hexagonal LaCl3 (P63/m), no spin
functional: r2SCAN+rVV10
density: 3.87 g/cc
cohesive energy of the solid: 4.89 eV/atom
experimental value: LaCl3 (P63/m): density 3.84 g/cm³ (given as specific gravity), cohesive energy 4.84 eV per atom (heats of formation)

(021) orthorhombic yttrium orthoscandate surface (Pnma, #62)
functional: r2SCAN meta-GGA
surface energy γ: 1.63 J m⁻²

tetragonal MgZn₄S₅ (I4̄, #82)
functional: HSE06 hybrid DFT
calculated bandgap energy: 3.65 eV

(001) tetragonal CaAg₂SnS₄ surface (I4̄2m, #121)
functional: r2SCAN+rVV10
surface energy γ: 0.36 J m⁻²

Co2InGe (Fm-3m), (331) surface
functional: r2SCAN meta-GGA
vacuum work function: 4.49 eV

orthorhombic Fe₃Ni₃Pt₂ (Pmmm, #47)
functional: r2SCAN+DMFT at 600 K with a fixed double counting, paramagnetic
DMFT gap in the paramagnetic phase: 0.0 eV
largest instantaneous local magnetic moment along one axis from DMFT: 2.75 μ_B
long-time local moment from DMFT: 2.49 μ_B

tetragonal In₂SbP (I4̄2d, #122)
functional: r2SCAN, Reuss's bound at 300 K
r2SCAN-calculated K_Reuss at 300 K: 53.1 GPa

(001) tetragonal LaTi₂Rh₂ surface (I4/mmm, #139)
functional: r2SCAN meta-GGA
vacuum work function: 2.77 eV

Ti3CO2 (Fddd), (102) surface
functional: r2SCAN meta-GGA
vacuum work function: 2.96 eV

hexagonal Ta₂Ni₃Ga (P6₃/mmc, #194)
functional: r2SCAN meta-GGA
ΔHf: -0.33 eV/atom

monoclinic KNa₃WO₅ (C2/m, #12)
functional: r2SCANh
calculated direct band gap: 5.19 eV
density: 4.25 g/cc
ΔE vs. competing phases: -1 meV atom⁻¹

rhombohedral Bi₆WO₁₂ (R3̄, #148)
functional: r2SCAN+rVV10
ΔHf: -1.59 eV/atom

Ni2AlO4 (Fd-3m)
functional: r2SCAN meta-GGA
mean atomic volume: 9.5 Å³ per atom

rhombohedral Mg₂CoCr₃S₈ (R3̄m, #166)
functional: r2SCAN meta-GGA
ΔHf: -1.11 eV/atom

TaNi2Te3 (P21/m), (10-1) surface, no spin
functional: r2SCAN+rVV10
surface energy γ: 0.19 J m⁻²

orthorhombic Hf₂TiN (Immm, #71)
functional: r2SCAN meta-GGA
mean atomic volume: 16.2 Å³ per atom